Simulation summary

r2SCAN+rVV10 run on clean copper (111) surface, reaction [C2H3O2]* + HfCp2Me2 → Me* + [C2H3O2]Hf(C5H5)2Me* (HfCp2Me2 = bis(cyclopentadienyl)dimethylhafnium) at a full inhibitor layer of acetic acid (bound by AcOH → C2H3O2* + ½ H2; 6.7 per nm²), less one molecule per cell,, cell footprint 1.48 nm² (remark: not checked against measurements) finished: energy of the adsorbed products relative to the separated reactants = -1.45 eV
r2SCAN+rVV10 run on TiN(100) (clean surface), reaction MoCl5 → MoCl4* + Cl* at a full inhibitor layer of methanesulfonic acid (bound by MeSO3H → CH3SO3* + ½ H2; 5.6 per nm²), less one molecule per cell,, cell footprint 1.78 nm² (remark: not checked against measurements) finished: energy of the adsorbed products relative to the separated reactants = -1.89 eV
r2SCAN+rVV10 run on amorphous HfO₂ surface with an OH density of 6.7 nm⁻², reaction C6H6O3P* + H* → PhPO3H2 at a full inhibitor layer of phenylphosphonic acid (bound by PhPO3H2 + OH* → PC6H5O3* + H* + H2O; 3.3 per nm²), cell footprint 1.19 nm² (remark: this method missed its lab check on layers' densities and losses; one patch of a glass that a learned potential made) finished: energy change of reaction, with the gaseous product released from the surface = 4.35 eV
optB88-vdW//r2SCAN+rVV10 run on clean ruthenium (0001) surface, reaction Ru(acac)3 → C15H20O6Ru* + H* (by C-H scission; Ru(acac)3 = tris(acetylacetonato)ruthenium) at a full inhibitor layer of aniline (bound by aniline → C6H6N* + ½ H2; 1.9 per nm²), cell footprint 1.57 nm² (remark: not checked against measurements) finished: energy of the adsorbed products relative to the separated reactants = -1.40 eV
rev-vdW-DF2//r2SCAN+rVV10 run on amorphous SiO₂ surface with an OH density of 4.1 nm⁻², reaction [C4H12NSi]* + Mo(MeCp)(CO)2(NO) → [C4H12NSi]Mo(MeCp)(CO)(NO)* + CO (Mo(MeCp)(CO)2(NO) = dicarbonyl(methylcyclopentadienyl)(nitrosyl)molybdenum) at a full inhibitor layer of bis(dimethylamino)dimethylsilane (bound by SiMe2(NMe2)2 + H* → SiC4H12N* + C2H7N; 2.1 per nm²), cell footprint 1.45 nm² (remark: not checked against measurements; one patch of a glass that a learned potential made; the slab has a lower form) finished: energy of the adsorbed products relative to the separated reactants = 0.68 eV, ΔE_rxn (separated reactants → separated products) = 0.85 eV
rev-vdW-DF2//r2SCAN+rVV10 run on Si(100)-(2×1) surface with one NH₂ and one H per dimer and all NH₂ groups aligned on one side of the row, reaction [C4H9S]* + Ru(tmm)(CO)3 → [C4H9S]Ru(tmm)(CO)2* + CO (Ru(tmm)(CO)3 = tricarbonyl(trimethylenemethane)ruthenium) at a full inhibitor layer of butanethiol (bound by BuSH + NH2* → C4H9S* + NH3; 3.4 per nm²), less one molecule per cell,, cell footprint 1.18 nm² (remark: not checked against measurements) finished: energy of the adsorbed products relative to the separated reactants = 1.01 eV
optB88-vdW//r2SCAN+rVV10 run on clean molybdenum (110) surface, reaction MoCl5 → MoCl4* + Cl* at a full inhibitor layer of FC6H4NH2 (bound by FC6H4NH2 → C6H5NF* + ½ H2; 2.6 per nm²), less one molecule per cell,, cell footprint 1.54 nm² (remark: not checked against measurements) finished: energy of the adsorbed products relative to the separated reactants = -4.58 eV
ωB97M-V//r2SCAN+rVV10 run on non-crystalline Si₃N₄ with 4.3 surface NH₂ and 4.3 surface NH per square nanometer, reaction N-H* + HfCp(NMe2)3 → N-Hf(NMe2)3* + CpH (HfCp(NMe2)3 = (cyclopentadienyl)tris(dimethylamido)hafnium), cell footprint 1.16 nm² (remark: not checked against measurements; its edge-sharing tetrahedra may be unusually reactive; one patch of a glass that a learned potential made; the slab has a lower form) finished: energy of the adsorbed products relative to the separated reactants = -0.71 eV, ΔE_rxn (separated reactants → separated products) = -0.26 eV, ΔE_des (gaseous product) = 0.45 eV
r2SCAN+rVV10 run on clean cobalt (0001) surface, reaction HfCl4 → HfCl3* + Cl* at a full inhibitor layer of butylphosphonic acid (bound by BuPO3H2 → PC4H10O3* + ½ H2; 5.4 per nm²), less one molecule per cell,, cell footprint 1.47 nm² (remark: not checked against measurements; the inhibitors move aside, over an unknown barrier) finished: energy of the adsorbed products relative to the separated reactants = -1.27 eV
r2SCAN+rVV10 run on bare W(110), reaction [C6H6N]* + MoF6 → F* + [C6H6N]MoF5* at a full inhibitor layer of aniline (bound by aniline → C6H6N* + ½ H2; 2.7 per nm²), 1.48 nm² cell (remark: not checked against measurements) finished: energy of the adsorbed products relative to the separated reactants = -2.11 eV